First-principles data

We ran RPBE at r2SCAN's lattice on Be on Si's site in diamond cubic Si (Fd-3m) (charge -1, C3v but nearly Td symmetry) and found that its average distance between the defect Be and its 3 neighbouring Si atoms in a supercell of 64 lattice sites is 2.198 Å.